Simulation summary

Formula  Space group  System  expt.  Theory  Remark  Result
Fe3C  Pnma  B substituting for C, 12.5% B  -  r²SCAN  -  density of states within about 0.4 eV of the Fermi level 0.566 states/eV per atom; spin polarisation near the Fermi level -40.52 %; net spin moment of the cell 56.12 μB; largest spin moment on one atom 2.561 μB
InAlPAs (010) surface  Pm  t_film = 6.1 Å  -  GGA-PBEsol  -  surface energy 0.8 J/m2
SnO2 (0001) surface  P3221  t_film = 6.3 Å  SnO2 (P42/mnm): band gap = 3.5 eV (n-type electrode)  HSE06@PBE  -  theoretical band gap 3.0 eV
Si2SnGe (110) surface  P4/mmm  t_film = 8.2 Å  -  r²SCAN  doubtful  density of states within about 0.2 eV of the Fermi level 0.503 states/eV per atom
CoCu3 (110) surface  Pmmm  t_film = 8.1 Å  -  BLYP  -  theoretical band gap 0.0 eV
ScAlO3  R3c  -  -  r²SCAN  -  theoretical band gap 5.2 eV
HfZrGeSiO8  Pm  -  -  GW (G0W0@PBE)  -  theoretical band gap 4.4 eV
Cu2O  Pn-3m  (111) surface, 9.9 Å film  bulk Cu2O (Pn-3m): band gap = 2.0 eV (bulk)  HSE  -  theoretical smallest direct gap 1.856 eV